First-principles data

| crystal | symmetry | case | functional | remark | result |
|---|---|---|---|---|---|
| hexagonal La2O3 | P-3m1 | Sr on La's site, net spin 1 μB at charge 0 and 0 μB at charge -1 | DD-r2SCAN | the same atoms are lower as another defect; the host itself traps this carrier about as well | (0/-) charge transition level above the VBM 1.00 eV; (0/-) charge transition level below the CBM 5.03 eV |
| unmodified AlN (10-10) surface | - | ordered monolayer of the amine C18H39N (R-NH2 → RNH2*, R = octadecyl), 3.24 molecules per nm², 1 per cell | rev-vdW-DF2 | this kind of calculation missed its lab check; protons moved, so the layer isn't quite the equation's product | monolayer thickness (top atom of the uncoated surface to top atom of the molecules, excluding H) 15.2 Å |
| Si DB backed by three O atoms near the Si(001)/SiO2 interface | - | 3.1 Å into the amorphous SiO2 from interface 1, total charge 0, reaction: Si• + H2O → Si-OH + H | r2SCAN+rVV10 | one path at one site in one model; the bonds that change differ from those named; the released atom ends up bonded, not free; not checked against measurements | ETS − E(DB⁰) − E(H2O, gas) -0.38 eV; EFS relative to neutral DB + H2O(g) -1.92 eV |
| β-Ga2O3 | C2/m | Ca on Ga's site next to interstitial Ga, charge +1, spin 1/2, on the Ga site with 6 O at a mean 2.00 Å, about C1 symmetry, nucleus: Ga with 4 O at 1.86 to 1.93 Å and 1 Ga at 2.47 Å, part of the defect, 2.47 Å from the atom with the most spin | HSE | this charge is never the stable one | ⁶⁹Ga quadrupolar coupling constant CQ 23.6 MHz; asymmetry parameter η 0.32; net spin within the atom's Voronoi cell 0.184 electrons; local s-channel spin population (PAW-sphere projection) 0.053 electrons; Np↑ − Np↓ in the atom's PAW sphere 0.056 electrons; integrated d spin density inside the atomic PAW sphere 0.029 electrons |
| α-cristobalite SiO2(101) with 4.9 single silanols per nm² | - | band of the rock of CH3 bonded to Si (mixed with the antisymmetric Si-C stretch of CH3 bonded to Si; the 2nd highest in wavenumber of 3 such; 2 modes per cell) at the reacting site before the step O-SiMe3* + Si2Cl6 → O-Si(SiCl3)Cl2* + SiMe3Cl (earlier: SiMe3(NMe2) binds at O-H and loses NMe2 as HNMe2; SiCl3 = trichlorosilyl), 1.6 nm² cell | r2SCAN+rVV10 | such values missed their lab check in r2SCAN+rVV10 | mean harmonic wavenumber weighted by IR intensity 763 1/cm; harmonic wavenumber with deuterium substituted for hydrogen 622 1/cm |
| otherwise hydrogen-terminated Si(111) surface | - | band of the Si-H stretch of SiH bonded to three Si (one mode per cell) at the reacting site after the step PH3(g) → PH2* + H* (at two neighbouring top atoms (bare Si and bare Si)), 1.2 nm² cell | rev-vdW-DF2 | not checked against measurements; the product may have lower forms | IR intensity per cell with the field normal to the surface 10 km/mol |
| amorphous InGaZnO4 surface model (OH coverage = 6.9 nm⁻²) | - | band of the bend of OH bonded to Ga (the higher in wavenumber of 2 such; one mode per cell) at the reacting site before the step O-GaMe2* + H2O → O-GaMe(OH)* + CH4 (earlier: GaMe3 binds at O-H and loses Me as CH4), 1.2 nm² cell | GGA-PBEsol | not checked against measurements; one small patch, and a learned potential made the glass; noisy force constants | IR intensity per cell with the field normal to the surface 17 km/mol |
| rearranged form of bare monoclinic HfO2(001), then modified (added HCl: 5.7 per nm²) | - | recoil ejection of HfCl2 from the surface, kick along the outward normal to the group HfCl2 as a whole with ligands that it shared with its neighbours, which has 5 Hf-O and 1 Cl-Hf bonds to the surface and whose Hf lies 2.20 Å below the highest atom, 1.06 nm² cell at 0 K, one trajectory after a recoil of 10.75 eV, the departing fragment being the kicked atoms with any ligands that hung on them, less any that have broken away | r2SCAN molecular dynamics | may be off, as the trajectory didn't conserve energy well | magnetic moment within the departing fragment's atomic spheres at 317.39 fs 0.00 μB; magnetic moment within the departing fragment's atomic spheres at 498.89 fs 0.00 μB; magnetic moment within the departing fragment's atomic spheres at 601.79 fs 0.00 μB |
| a 3-atom Bi cluster on bare Ge(100), with buckled dimers (p(2×2)) | - | unreacted with the surface | rev-vdW-DF2 | the same calculation in r2SCAN+rVV10 missed its lab check; may include a change of the surface itself | relative energy of the upright or heaped isomer with respect to the flat-lying isomer 0.59 eV |
| wurtzite GaN | - | Mg–Fe complex (MgGa–FeGa), charge 0, spin 2, about Cs symmetry, nucleus: Mg with 4 N at 2.02 to 2.14 Å, part of the defect, 3.15 Å from the atom with the most spin | HSE | the isotropic part lacks core polarization | isotropic HFCC of magnesium-25 -0.92 MHz; axial component b of the ²⁵Mg hyperfine tensor (A∥ = A_iso + 2b) -0.13 MHz |
| a-In-Ga-O (cation ratio In:Ga = 1:5) | - | Ga atom (neighbours O at 1.84, 1.85, 1.88 and 1.89 Å; nearest metal In at 3.18 Å; 4.6 Å from the defect) at an O vacancy with one H 2.1 Å away (charge 0; as H on metal; the missing O was bonded to 3 Ga; the metals nearest to the vacant site are Ga at 1.7 Å, Ga at 2.2 Å, Ga at 2.4 Å, Ga at 3.2 Å and Ga at 3.4 Å) | r²SCAN | not checked against measurements; a learned potential made the glass; this method's Ga and In couplings were 30 to 70% too small in two measured radicals; the isotropic part lacks core polarization; this form is never the stable one in HSE06 | a_iso for ⁶⁹Ga 57.9 MHz; gallium-69 principal hyperfine value of least magnitude 55.6 MHz; ⁶⁹Ga hyperfine coupling Ayy (intermediate-magnitude principal value) 56.4 MHz; ⁶⁹Ga hyperfine tensor eigenvalue of greatest magnitude 61.6 MHz |
| gas-phase adduct of RhCl3 with H2S preceding oxidative addition to form RhH(SH)Cl3 | - | singlet | PW6B95-D3(BJ)//ωB97X-D3(BJ) | not checked against measurements; a ground state's spin is unsure | enthalpy minus the summed enthalpies of the isolated reactants, all at 298 K -100.8 kJ mol⁻¹ |
| zinc blende CdTe | F-43m, cubic | Cd-site Pb (PbCd), net spin 1 μB at charge +1 and 0 μB at charge 0 | DD-r2SCAN + one-dimensional multiphonon theory with HSE06 coupling | other routes probably dominate; depends on where the coupling is taken; such values missed their lab check badly, and real capture can be far faster | direct MPE hole capture cross section at 300 K (initial charge 0) 2.6e-20 cm² |
| Zr(C2H5)Cl3* → Zr(C2H4)Cl3* + H* on D0₂₃-ZrAl3(110), Al-terminated | - | - | optB88-vdW//rev-vdW-DF2 | this method puts whole depositions too far uphill | energy of reaction with all species adsorbed separately -0.04 eV |
| anatase TiO2 (I41/amd) doped with Cl on 3.12% of the O sites (1.8×10²¹ cm⁻³) | - | periodic array of neutral dopants, at the undoped r2SCAN lattice, site symmetry m, no spin-orbit coupling | r²SCAN | the same calculation in HSE06 missed its lab check; the Fermi level is uncertain | EF relative to the VB edge 3.171 eV |
| cluster of 4 Pd atoms on a MoSe2 monolayer | - | lowest form found, unreacted with the surface | GGA-PBEsol | the same calculation in r2SCAN+rVV10 missed its lab check | Eb/n relative to isolated adatoms (positive = attractive) 0.24 eV; E_detach (one atom to an isolated adatom) 0.49 eV; energy per atom relative to the bulk metal 1.61 eV; E_bind per atom, free-atom reference (positive = stable) 2.83 eV; energy required to break up into separate 2- and 2-atom clusters on the surface 0.79 eV |
| NiCl2* → NiCl* + Cl* step on Ni-terminated δ-Ni2Si(100), indexed with b < a < c, at an I precoverage of 5.7 nm⁻² | - | 1.05 nm² cell | RPBE//rev-vdW-DF2 | the barrier may be too low, as DFT didn't follow the whole path | reverse Ea relative to isolated adsorbed products 0.88 eV; Ea,app (from the gas-phase reactant) -0.86 eV; difference in gas-referenced transition-state energy between the covered and clean surfaces (covered − clean) 1.66 eV |
| Ba-doped SrTiO3 perovskite (4 Ba replacing Sr per 8 f.u.) | - | one quasi-random cell, (110) film clamped to the lattice of SrRuO3, space group Ama2, pseudocubic axes a ≤ b | LDA | not checked against measurements; functionals give different space groups; for one orientation of the dopants | lattice parameter a 3.896 Å; unit-cell dimension b 3.896 Å; c 3.864 Å; unit-cell volume per formula unit (V/Z) 58.64 Å³; mean metal–anion–metal bridging angle between octahedra 176.2 °; maximum deviation of the cell angles from 90° 0.9 ° |
| diamond (C) | - | Sn–Mg complex (SnC–MgC), charge +1, spin 1/2, about Cs symmetry, nucleus: C with 3 C at 1.49 to 1.61 Å, 1 Mg at 1.87 Å and 1 Sn at 2.31 Å, 3.11 Å from the atom with the most spin, mean of 2 alike | r2SCAN on HSE06 geometries | in a test radical the isotropic part was over 25% off the all-electron value | isotropic ¹³C hyperfine coupling constant 40.4 MHz; anisotropic ¹³C HFC A_aniso (A∥ = A_iso + 2A_aniso) 16.2 MHz |
| amorphous Ga-Zn oxide (Ga:Zn = 1:1) | - | Zn atom (bonded to 4 O; 3.44 Å from the defect) (the lower in coupling of 2 such) at an O vacancy holding two H (charge +2; as one H on metal and a hydroxyl; the missing O was bonded to 2 Ga and 1 Zn; nearest metals Zn at 1.7 Å, Ga at 1.8 Å, Ga at 3.0 Å, Ga at 3.1 Å and Ga at 3.6 Å) | HSE06 on r2SCAN geometries | such values missed their lab check; a learned potential made the glass; includes a lasting rearrangement of the glass | ⁶⁷Zn C_Q 20.3 MHz |
| wurtzite BeO | P63mc, hexagonal | Be-site B (BBe), net spin 1 μB at charge -2 and 0 μB at charge -3, in a metastable form at charge -3 | HISS | it has rearranged away from the named sites; one charge is never the lowest (negative U); such barriers missed their lab check, and real ones can be far lower | classical thermal barrier for electron capture from the 1D configuration-coordinate model, starting charge state -2 0.01 eV; Marcus barrier for electron capture in charge state -2 0.01 eV |
| zircon-type ZrSiO4 | - | vacancy–P complex (VZr–PSi), charge 0, spin 1/2, about C1 symmetry, nucleus: O with 1 Si at 1.61 Å and 2 Zr at 2.15 to 2.28 Å, 2.75 Å from the atom with the most spin | r2SCAN on HSE06 geometries | this charge is never the stable one; in a test radical the isotropic part was over 25% off the all-electron value | ¹⁷O Fermi contact term -2.70 MHz; uniaxial hyperfine constant b of the oxygen-17 nucleus (A∥ = a + 2b) -5.60 MHz |
| rutile SnO2 | P42/mnm | Os on Sn's site, charge +3, spin 1/2, about D2h symmetry, nucleus: Os with 6 O at 1.85 to 1.89 Å, part of the defect and with the most spin | DD-PBE0 on HSE06 geometries | transition-metal guests' couplings missed their lab check; the orbital term is left out, and may be large; the isotropic part lacks core polarization | axial part b of the ¹⁸⁹Os hyperfine interaction (A∥ = a_iso + 2b) -75.5 MHz |
| Si0.5Ge0.5(100)-p(2×2) (clean, buckled dimers) | - | one impact of a neutral 15 eV Ar atom, incident along the normal, on a line that passes 0.80 Å from Ge at the top and 1.81 Å from Ge 1.5 Å below the top, slab at 0 K, depths below the host's highest atom, negative above it | r2SCAN molecular dynamics | one trajectory, not a mean | slab kinetic energy at 51.5 fs 8.30 eV; slab kinetic energy at 64.9 fs 8.60 eV; slab kinetic energy at 91.4 fs 5.69 eV; slab kinetic energy at 123.9 fs 4.08 eV; slab kinetic energy at 174.9 fs 3.34 eV; slab kinetic energy at 204.9 fs 2.76 eV |